First-principles data

HSE06 predicts that Zn on Al's site in α-Al2O3 (R-3c) (charge 0, spin 1/2, about C1 symmetry, nucleus: Zn with 6 O at 1.92 to 2.12 Å, part of the defect, 2.08 Å from the atom with the most spin) (remark: the isotropic part lacks core polarization) has an a_iso(⁶⁷Zn) of -63.3 MHz and an axial component (A∥ − A_iso)/2 of the ⁶⁷Zn hyperfine tensor of 17.5 MHz.
RPBE//rev-vdW-DF2 predicts that CH2NH* → CH2N* + H* on the Al-terminated Al3Ta(110) surface has an activation barrier relative to the adsorbed reactant of 1.35 eV and an apparent activation energy relative to the gas-phase reactant of 0.54 eV.
r2SCAN+rVV10 gives an isolated slab with 8 metal-atom layers built from bulk non-polar Pbcn ZrO2 in the (101) orientation (indexing cell 5.0 Å × 5.6 Å × 5.2 Å, H2O uptake of 3 per 41 Å² per side) (remark: not checked against measurements; the Pbcn crystal isn't quite a minimum) a diagonal component of the surface stress tensor along the 5.62 Å cell edge (tension positive) of 5.31 N/m, a surface stress component perpendicular to the 5.62 Å axis (positive in tension) of -0.92 N/m and an absolute in-plane shear surface stress parallel to the 5.62 Å cell edge of 3.06 N/m.
rev-vdW-DF2//r2SCAN+rVV10 predicts that a full inhibitor layer of trimethoxy(phenyl)silane (bound by SiPh(OMe)3 → SiC9H13O3* + ½ H2) on Cu(111) (clean surface) (surface cell area 1.48 nm², 2.0 molecules nm⁻²) (remark: r2SCAN+rVV10 missed its lab check on layers' densities and losses; the full layer is unfavourable at 200 °C and 100 Pa; this layer may not form) has an average reaction energy per molecule of 0.09 eV and a reaction energy for re-adsorption of the most weakly bound molecule of 0.16 eV.
r²SCAN gives C at the symmetric Σ9 (221)[1-10] tilt GB in Ir (fcc) (at interstitial sites, 2.25 atoms nm⁻² of solute) a d_min(C-Ir) of 2.01 Å, a net Bader charge of the C solute atom of -0.55 e and a grain boundary expansion relative to the clean boundary, measured along the boundary normal of 0.08 Å.
non-spin-polarized r2SCAN+rVV10//rev-vdW-DF2 in VASP predicts that the reaction MoO(NH3)(OH)* → MoO2(NH3)* + H* on β-Mo2N(001) (remark: the same calculation in rev-vdW-DF2 missed its lab check; these minima needn't be the lowest) has a forward barrier height from the neighbouring reactant-side minimum to the transition state of 0.852 eV and a reverse activation barrier from the local minimum immediately after the transition state of 1.420 eV.
HSE06 (partly with r2SCAN force constants) + T-matrix and Boltzmann transport predicts that an interstitial F atom (F(i)) in germanium (charge state -1, free-carrier scattering neglected, defect concentration 1 × 10²⁰ cm⁻³) (remark: the same calculation in r2SCAN missed its lab check on dopants that give free carriers) has a lattice thermal conductivity suppression (1 − κL/κL,0) at 300 K of 18 % and an extra thermal resistivity at T = 300 K of 3.4 m K/kW.
PBEsol on r2SCAN+rVV10 geometries predicts that a short-circuited Al(111)/wurtzite Al0.67Sc0.33N(0001)/Al(111) capacitor (8 cation planes thick, ordered alloy with zigzag chains of the rarer cation, fcc Al strained to fit the film, abrupt single-domain model, with 1/3 H added for each outermost cation at its top interface, polarized away from the top interface) (remark: not checked against measurements; an electrode reconstructed; an electrode reconstructed in the reference capacitor; includes any change in the interface's reconstruction) has an energy change from the stoichiometric interface (relative to H2 at 0 K, uncorrected) of 0.06 eV per H added.
DD-r2SCAN predicts that a Re dopant on a Si site (Re(Si)) in beta-silicon nitride (total magnetization (μB): 1 for q = +2, 2 for q = +1) has a (2+/+) charge transition level above the VBM of 1.14 eV and a (2+/+) charge transition level below the CBM of 5.81 eV.
CCSD(T)//ωB97X-D3(BJ) predicts that the gas-phase dissociative ionization e⁻ + V(O)Me3 → VMe3⁺ (rearranged) + O + 2 e⁻ (remark: not checked against measurements; a large triples correction) has a 0 K thermochemical threshold energy of 13.77 eV.
r²SCAN gives an In atom (bonded to 6 O at 2.10 to 2.26 Å) in a-InGaZnO (In:Ga:Zn = 4:1:1) (quenched, defect-free, sample ID 2) (remark: such values missed their lab check, which had only other elements; a learned potential made the glass) a C_Q(¹¹⁵In) of 138 MHz and an electric-field-gradient (EFG) asymmetry η of 0.65.
ωB97M-V//ωB97X-D3(BJ) predicts that the electron-induced heterolysis BCl(OH)2 → BCl(OH)⁺ + OH⁻ in the gas phase (remark: not checked against measurements) has a 0 K thermochemical threshold energy of 11.56 eV.